Formula & Symmetry & Case & Functional & Remark & Result & expt. \\
\hline
Zr$_{10}$Al$_{6}$O & P$\bar{3}$1m & neutral Zr monovacancy (site 3 of 3), 34-site supercell & DFT-PBE & - & electronic DOS in a window of about ±0.4 eV centered on the Fermi energy 0.905 states/eV per atom & - \\
TaMoN$_{2}$ & P$\bar{3}$m1 & - & PET-OMAD-S (machine-learned potential) & without LO-TO splitting & highest optical phonon frequency at Γ 554 cm^-1 & - \\
2H-GaSb & - & (11$\bar{2}$0)-oriented surface, t$_{film}$ = 8.8 Å & SevenNet-0 (machine-learned potential) & - & surface energy per unit area 0.3 J/m^2 & - \\
SrScSi$_{4}$ & I$\bar{4}$m2 & (100)-oriented surface, t$_{film}$ = 6.3 Å & DFT-PBEsol & - & surface energy per unit area 0.8 J/m^2 & - \\
Pd$_{4}$S & P$\bar{4}$2$_{1}$c & (100)-oriented surface, t$_{film}$ = 10.4 Å & DFT-PBE & - & average distance from each atom to its closest neighbor 2.321 Å; film thickness (nucleus to nucleus) 9.245 Å; shortest interatomic distance 2.276 Å & - \\
spinel LiTi$_{2}$O$_{4}$ & Fd$\bar{3}$m & substitutional Cl on the O site, 6.25% Cl doping & DFT-r2SCAN & - & unit-cell edge length a 8.489 Å; average of the 4 shortest interatomic distances from the doping site 2.433 Å; volume change per atom 3.810 % & - \\
GaB$_{5}$P$_{3}$As$_{3}$ & P3m1 & substitutional Zn on the B site (site 3 of 5), substitution level 1/15 & MACE-MPA-0 (machine-learned potential) & - & substitution energy 1.5 eV & - \\
Y$_{3}$GaAlN$_{5}$ & Cm & neutral Y monovacancy (site 3 of 3), 30-site supercell & DFT-PBEsol & doubtful: the moment doesn't fit the electron count, so bands are partly filled on this k-mesh & net spin magnetic moment per cell 1.892 μ_B; largest local spin magnetic moment μ$_{spin}$ 0.268 μ_B & - \\
RhNiAs & P4/nmm & neutral As-on-Ni antisite, 24-atom cell & DFT-PBEsol & - & avg. 1NN radial relaxation around the defect (+ outward, − inward) 0.049 Å; greatest distance moved by any host atom 0.241 Å & - \\
tetragonal ZrAl$_{3}$ & - & (100)-oriented surface, t$_{film}$ = 4.0 Å & DFT-r2SCAN & doubtful: it includes the strain energy of another functional's geometry & surface energy per unit area 1.8 J/m^2 & - \\
Fe$_{4}$CoPt$_{2}$Ni & Cm & - & DFT-PBEsol & - & unit-cell edge length a 8.093 Å; cell length b 3.695 Å; unit cell dimension c 7.288 Å; angle β between the conventional lattice vectors a and c 116.7 ° & - \\
Mg$_{3}$ZnSiGeO$_{8}$ & P3m1 & - & vdW-DF & - & electron band mass 0.36 m_0 & - \\
Nb2C & P-3m1 & - & DFT-PBE & - & E$_{f}$ -0.6 eV/atom & Nb2C (hexagonal): formation enthalpy -186.2 kJ/mol (298 K) \\
rutile MoO$_{2}$ & P4$_{2}$/mnm & - & WC & - & calculated E$_{gap}$ 0.0 eV & - \\
2H-WTe$_{2}$ & - & free-standing 2D crystal, number of layers: 4 & rev-vdW-DF2 & - & CBM depth below vacuum 4.0 eV & - \\
wurtzite AgBr & - & (11$\bar{2}$0)-oriented surface, t$_{film}$ = 4.4 Å & DFT-PBE & - & ionization energy 5.8 eV & AgBr (Fm-3m): ionisation energy 6 eV (photoemission threshold) \\
ordered In$_{0.5}$Ga$_{0.5}$N & P3m1 & - & DFT-PBEsol & - & volume 13 Å³/atom & - \\
2H delafossite GaCuO$_{2}$ & - & neutral O monovacancy, 32-site supercell & DFT-PBE & - & avg. 1NN radial relaxation around the defect (+ outward, − inward) -0.128 Å; greatest distance moved by any host atom 0.386 Å & - \\
GaAl$_{2}$P$_{3}$ & P3m1 & (11$\bar{2}$0)-oriented surface, t$_{film}$ = 5.8 Å & AM05 & doubtful: it includes the strain energy of another functional's geometry & surface energy per unit area 1.0 J/m^2 & - \\
ZnSiTe3 & R3m & sheet, 1 layer & WC & - & electronic DOS in a window of about ±0.2 eV centered on the Fermi energy 0.394 states/eV per atom & - \\
Hf$_{2}$TiC$_{3}$ & P$\bar{3}$m1 & (10$\bar{1}$0)-oriented surface, t$_{film}$ = 8.3 Å & DFT (LDA) & - & electronic DOS in a window of about ±0.2 eV centered on the Fermi energy 0.558 states/eV per atom & - \\
SbAs & R3m & (11$\bar{2}$0)-oriented surface, t$_{film}$ = 18.3 Å & DFT-r2SCAN & - & average distance from each atom to its closest neighbor 2.647 Å; film thickness (nucleus to nucleus) 16.08 Å; shortest interatomic distance 2.583 Å & - \\
CoFe & P3m1 & substitutional Ni on the Co site (site 2 of 3), 16.7% Ni doping & BLYP & - & electronic DOS in a window of about ±0.4 eV centered on the Fermi energy 1.318 states/eV per atom; spin polarization P close to the Fermi level -18.24 %; net spin magnetic moment per cell 21.51 μ_B; largest local spin magnetic moment μ$_{spin}$ 2.347 μ_B & - \\
HfZr$_{2}$TiN$_{4}$ & P2/m & substitutional W on the Zr site (site 2 of 2), substitution level 1/8 & DFT-r2SCAN & - & electronic DOS in a window of about ±0.4 eV centered on the Fermi energy 0.348 states/eV per atom & - \\